Computed values

1. the reaction SiBr(CH3)3* → Si(CH3)3* + Br* on Mo(110): RPBE//rev-vdW-DF2 transition-state energy referenced to the vapor-phase reactant 0.57 eV
2. the reaction Ru(CO)4* → Ru(CO)3* + CO* on Ru(0001) precovered with 3.9 H per nm², 1.02 nm² cell: rev-vdW-DF2 (remark: this method missed its lab check on clean surfaces' barriers; the search may have missed a lower arrangement of the layer; an earlier saddle may be higher) transition-state energy referenced to the vapor-phase reactant -3.81 eV